At the PBE+D3(BJ) level, monoclinic ordered CdAl$_{2}$Se$_{1.5}$S$_{2.5}$ (Cm) (remark: doubtful: it includes the strain energy of another functional's geometry) shows a mixing energy relative to CdAl$_{2}$S$_{4}$ and CdAl$_{2}$Se$_{4}$ in the I41/amd structure of 13.02 meV per atom.